Computed values

Compound  Case  Functional  Remark  HfF₄ restoring force (t = 363.11 fs) [eV/Å]  HfF₄ restoring force (t = 410.8 fs) [eV/Å]  HfF₄ restoring force (t = 456.25 fs) [eV/Å]
(001) face of monoclinic HfO₂, reconstructed while bare and then modified by replacing O with 2 F at 11.4 per nm²  recoil ejection of HfF4 from the surface, HfF₄ (bridging ligands included) given a 19.1 eV kick normal to and out of the surface, 2 Hf-O, 1 Hf-F and 4 F-Hf bonds to the surface, Hf lying 1.22 Å below the top atom, 1.06 nm² lateral cell, 0 K, one MD run  r²SCAN molecular dynamics  may be off, as the trajectory didn't conserve energy well  0.25  -0.26  -0.06